First-principles data

- aqueous cleavage of the B-N bond of B(OH)2-NHBH2 (a cluster model of boron nitride) by water (helped by H3PO4), 3 extra explicit H2O, [etchant] = 1 M, associative alternative to the lowest pathway found: ωB97M-V/C-PCM//B3LYP-D4 (remark: this method missed its lab check) ΔG‡ at 25 °C (maximum rise in G from the reactants or any prior minimum) 90.3 kJ/mol
- the aqueous oxidation of the Si-Si bond of SiH2(OH)-SiH2SiH3 (a cluster model of silicon) by peracetic acid, 3 further explicit waters, etchant at 1 mol/L, multistep oxidation: ωB97M-V/SMD//B3LYP-D4 (remark: this method missed its lab check) ΔG‡ at 25 °C (maximum rise in G from the reactants or any prior minimum) 85.3 kJ/mol, per-bond log10 TST rate (rate in s⁻¹) for 1 M etchant at T = 25 °C -2.1, base-10 logarithm of the second-order rate constant per bond in L/(mol·s) from the Eyring equation at 25 °C and infinite dilution -2.1
- hydrolytic Si–O bond cleavage in the aluminum silicate cluster Si(OH)3-OAl(OH)2(H2O) with aqueous H3O⁺ as the acid, microsolvated by 3 extra waters, 1 mol/L etchant, associative route: LC-ωPBE-D3(BJ)/SMD//B3LYP-D4 (remark: this method missed its lab check; the metal has fewer neighbors than in many solids, so may react far more easily than its film; the metal may hold too few waters; forms with a further bridge, which can be much lower, were left out) ΔG‡ at 25 °C (maximum rise in G from the reactants or any prior minimum) 74.3 kJ/mol, per-bond log10 TST rate (rate in s⁻¹) for 1 M etchant at T = 25 °C -0.2
- aqueous oxidation of the Si-H bond of SiH(SiH3)2-H (a cluster model of silicon) by H2O2 with F⁻, 3 further explicit waters, etchant at 1 mol/L, its parts already together, an alternative to the lowest path found, multistep oxidation: DLPNO-CCSD(T)/CBS//B3LYP-D4 plus ωB97M-V/SMD solvation (remark: this method missed its lab check) ΔG‡ at 25 °C (maximum rise in G from the reactants or any prior minimum) 128.0 kJ/mol
- the aqueous cleavage of the Sn-O bond of Sn(OH)3-OSn(OH)3 (a cluster model of SnO2) by water, 4 further explicit waters, in pure water, hydrolysis: LC-ωPBE-D3(BJ)/SMD//B3LYP-D4 (remark: this method missed its lab check; the metal has fewer neighbors than in many solids, so may react far more easily than its film; the metal may hold too few waters; ωB97M-V's barriers on metals are below measured ones; forms with a further bridge, which can be much lower, were left out) ΔG‡ at 25 °C (maximum rise in G from the reactants or any prior minimum) 45.4 kJ/mol, base-10 logarithm of the per-bond Eyring rate (s⁻¹) in neat water at 25 °C 4.8
- aqueous cleavage of the Si-Si bond of Si(SiH3)(PH2)(OH)-SiH3 (a cluster model of silicon with phosphorus) by HF, 3 extra explicit H2O, [etchant] = 1 M, associative alternative to the lowest pathway found: r2SCAN-D4/SMD//B3LYP-D4 (remark: this method missed its lab check) ΔG‡ at 25 °C (maximum rise in G from the reactants or any prior minimum) 94.9 kJ/mol
- aqueous cleavage of the Si-N bond of Si(NHSiH3)2(OH)-NHSiH3 (a cluster model of silicon nitride) by water (helped by NH4⁺), 3 extra explicit H2O, [etchant] = 1 M, associative alternative to the lowest pathway found: PBE0-D3(BJ)/SMD//B3LYP-D4 (remark: this method missed its lab check; ωB97M-V's Si-N barriers are far below those from measured etch rates) ΔG‡ at 25 °C (maximum rise in G from the reactants or any prior minimum) 97.1 kJ/mol
- the aqueous cleavage of the Si-N bond of Si(NH2)2(OH)-NHSiH3 (a cluster model of silicon nitride) by water (helped by NH3), 3 further explicit waters, etchant at 1 mol/L, associative path: ωB97M-V/C-PCM//B3LYP-D4 (remark: this method missed its lab check; ωB97M-V's Si-N barriers are far below those from measured etch rates) ΔG‡ at 25 °C (maximum rise in G from the reactants or any prior minimum) 69.3 kJ/mol, per-bond log10 TST rate (rate in s⁻¹) for 1 M etchant at T = 25 °C 0.7
- aqueous Zr-O scission with H3PO4 as the etching species (ZrF3-OZr(OH)3 cluster for ZrO2), 3 further explicit waters, etchant at 1 mol/L, a second alternative to the lowest path found, a path on which the metal first binds the new group: ωB97M-V/C-PCM//B3LYP-D4 (remark: this method missed its lab check; the metal has fewer neighbors than in many solids, so may react far more easily than its film; the metal may hold too few waters; ωB97M-V's barriers on metals are below measured ones; forms with a further bridge, which can be much lower, were left out) ΔG‡ at 25 °C (maximum rise in G from the reactants or any prior minimum) 89.4 kJ/mol
- breaking in water of the titanium–oxygen bond of Ti(OH)3-OTi(OH)3, a cluster mimicking TiO2, by NH2OH binding through its own oxygen, extra explicit H2O: 3, etchant: 1 mol/L, path: alternative to lowest found, mechanism: metal binds incoming group first: ωB97M-V/SMD//B3LYP-D4 (remark: this method missed its lab check; the metal has fewer neighbors than in many solids, so may react far more easily than its film; the metal may hold too few waters; ωB97M-V's barriers on metals are below measured ones; forms with a further bridge, which can be much lower, were left out) ΔG‡ at 25 °C (maximum rise in G from the reactants or any prior minimum) 43.2 kJ/mol
- SiON wet-etch step in which H3PO4 cleaves the Si-O bond of the model cluster Si(NHSiH3)(OSiH3)(OH)-OSiH3 in water, microsolvated by 3 extra waters, 1 mol/L etchant, associative route: r2SCAN-D4/SMD//B3LYP-D4 (remark: this method missed its lab check) ΔG‡ at 25 °C (maximum rise in G from the reactants or any prior minimum) 62.3 kJ/mol, per-bond log10 TST rate (rate in s⁻¹) for 1 M etchant at T = 25 °C 1.9
- aqueous oxidation of the Si-B bond of Si(OH)3-BH3⁻ (a cluster model of boron-doped silicon) by H2O2, +3 explicit H2O, 1 M etchant, 1-step oxidation: DLPNO-CCSD(T)/CBS//B3LYP-D4 plus ωB97M-V/SMD solvation (remark: this method missed its lab check; B3LYP-D4 and ωB97M-V disagree, so the saddle may be misplaced) ΔG‡ at 25 °C (maximum rise in G from the reactants or any prior minimum) 121.1 kJ/mol, per-bond log10 TST rate (rate in s⁻¹) for 1 M etchant at T = 25 °C -8.4
- In-Sb bond oxidation in an aqueous medium with Br2 as the oxidizing agent (InSb represented by an InCl2(H2O)-SbH2 cluster), 3 additional explicit waters, etchant concentration 1 mol L⁻¹, via a stepwise oxidation mechanism, not the lowest route located: LC-ωPBE-D3(BJ)/SMD//B3LYP-D4 (remark: this method missed its lab check; rough, as a constrained structure stands in for a saddle; the vibrations don't confirm a saddle; the metal has fewer neighbors than in many solids, so may react far more easily than its film; the metal may hold too few waters; ωB97M-V's barriers on metals are below measured ones) ΔG‡ at 25 °C (maximum rise in G from the reactants or any prior minimum) 46.6 kJ/mol
- hydrolytic cleavage of the niobium–oxygen bond of the Nb2O5 model compound NbO(OH)2-ONbO(OH)2 by H2O in an aqueous medium, extra explicit H2O: 3, medium: pure water, reaction: hydrolysis: PBE0-D3(BJ)/SMD//B3LYP-D4 (remark: this method missed its lab check; the metal has fewer neighbors than in many solids, so may react far more easily than its film; the metal may hold too few waters; ωB97M-V's barriers on metals are below measured ones; forms with a further bridge, which can be much lower, were left out) ΔG‡ at 25 °C (maximum rise in G from the reactants or any prior minimum) 41.1 kJ/mol, base-10 logarithm of the per-bond Eyring rate (s⁻¹) in neat water at 25 °C 5.6
- the aqueous cleavage of the Ge-Si bond of Ge(SiH3)2F-SiH3 (a cluster model of SiGe) by HF2⁻, 3 further explicit waters, etchant at 1 mol/L, direct path with no adduct: PBE0-D3(BJ)/SMD//B3LYP-D4 (remark: this method missed its lab check; ωB97M-V's barriers for Ge and SiGe are far above those from measured etch rates) ΔG‡ at 25 °C (maximum rise in G from the reactants or any prior minimum) 154.3 kJ/mol, per-bond log10 TST rate (rate in s⁻¹) for 1 M etchant at T = 25 °C -14.2
- aqueous Zr-O scission with H3PO4 as the etching species (Zr(OH)3-OZr(OH)3 cluster for ZrO2), plus 3 explicit H2O, etchant conc. 1 M, route beginning with attachment of the incoming group to the metal: ωB97M-V/C-PCM//B3LYP-D4 (remark: this method missed its lab check; the metal has fewer neighbors than in many solids, so may react far more easily than its film; the metal may hold too few waters; ωB97M-V's barriers on metals are below measured ones; forms with a further bridge, which can be much lower, were left out) ΔG‡ at 25 °C (maximum rise in G from the reactants or any prior minimum) 109.6 kJ/mol, per-bond log10 TST rate (rate in s⁻¹) for 1 M etchant at T = 25 °C -6.4
- Si-N bond breaking by H2O (H3PO4-assisted, aqueous, Si3N4 cluster model Si(NH2)3-NHSi(OH)3), microsolvated by 3 extra waters, 1 mol/L etchant, associative route: PBE0-D3(BJ)/SMD//B3LYP-D4 (remark: this method missed its lab check; probably overstates the barrier, as another protonated group would leave first; another path, with a much lower barrier, may be taken instead; ωB97M-V's Si-N barriers are far below those from measured etch rates) ΔG‡(25 °C, largest rise from reactants or any earlier minimum, incl. off-path) 83.9 kJ/mol, per-bond log10 TST rate (rate in s⁻¹) for 1 M etchant at T = 25 °C -1.9
- H2PO4⁻ attack on an Al(OH)2(H2O)-OAl(OH)2(H2O) cluster representing Al2O3 with Al–O bond rupture in aqueous medium, extra explicit H2O: 3, etchant: 1 mol/L, path: alternative to lowest found, mechanism: metal binds incoming group first: ωB97M-V/SMD//B3LYP-D4 (remark: this method missed its lab check; the metal has fewer neighbors than in many solids, so may react far more easily than its film; the metal may hold too few waters; ωB97M-V's barriers on metals are below measured ones; forms with a further bridge, which can be much lower, were left out) ΔG‡ at 25 °C (maximum rise in G from the reactants or any prior minimum) 39.2 kJ/mol
- Ge–O bond cleavage in GeCl(OH)2-OGeH3 (a cluster model of GeO2) by F⁻ in aqueous solution, 3 extra explicit H2O, [etchant] = 1 M, associative alternative to the lowest pathway found: LC-ωPBE-D3(BJ)/SMD//B3LYP-D4 (remark: this method missed its lab check) ΔG‡ at 25 °C (maximum rise in G from the reactants or any prior minimum) 75.2 kJ/mol
- wet-chemical oxidation of silicon by an aqueous HF/H2O2 mixture as modeled at the Si-Si bond of the SiH(SiH3)2-SiH3 cluster, multi-step oxidation pathway, 3 extra explicit waters, 1 mol L⁻¹ pre-associated etchant: ωB97M-V/SMD//B3LYP-D4 (remark: this method missed its lab check) ΔG‡ at 25 °C (maximum rise in G from the reactants or any prior minimum) 124.2 kJ/mol, per-bond log10 TST rate (rate in s⁻¹) for 1 M preassociated etchant at T = 25 °C -9.0
- aqueous In-Sb scission with HCl as the etching species (In(OH)2(H2O)-SbH2 cluster for InSb), 3 additional explicit water molecules, 1 M pre-associated etchant, alternative to the lowest pathway found, incoming group binds to the metal first: ωB97M-V/SMD//B3LYP-D4 (remark: this method missed its lab check; the vibrations don't confirm a saddle; the metal has fewer neighbors than in many solids, so may react far more easily than its film; the metal may hold too few waters; ωB97M-V's barriers on metals are below measured ones) ΔG‡ at 25 °C (maximum rise in G from the reactants or any prior minimum) 145.3 kJ/mol
- reaction in water in which HO2⁻ oxidizes the Ge-H bond of Ge(SiH3)2(OH)-H (a molecular model of SiGe), alternative to the lowest reaction path found, via single-step oxidation, 3 extra explicit waters, c(etchant) = 1 mol/L: r2SCAN-D4/SMD//B3LYP-D4 (remark: this method missed its lab check; ωB97M-V's barriers for Ge and SiGe are far above those from measured etch rates) ΔG‡ at 25 °C (maximum rise in G from the reactants or any prior minimum) 62.5 kJ/mol
- the aqueous cleavage of the Ga-O bond of Ga(OH)2(H2O)-OGa(OH)2(H2O) (a cluster model of Ga2O3) by HF, 3 further explicit waters, etchant at 1 mol/L, a path on which the metal first binds the new group: LC-ωPBE-D3(BJ)/SMD//B3LYP-D4 (remark: this method missed its lab check; the metal has fewer neighbors than in many solids, so may react far more easily than its film; the metal may hold too few waters; ωB97M-V's barriers on metals are below measured ones; forms with a further bridge, which can be much lower, were left out) ΔG‡ at 25 °C (maximum rise in G from the reactants or any prior minimum) 35.2 kJ/mol, per-bond log10 TST rate (rate in s⁻¹) for 1 M etchant at T = 25 °C 6.6
- aqueous Ge-S scission with HF as the etching species (GeH2(OH)-SGeH3 cluster for GeS2), 3 extra explicit H2O, [etchant] = 1 M, associative alternative to the lowest pathway found: ωB97M-V/C-PCM//B3LYP-D4 (remark: this method missed its lab check) ΔG‡ at 25 °C (maximum rise in G from the reactants or any prior minimum) 72.7 kJ/mol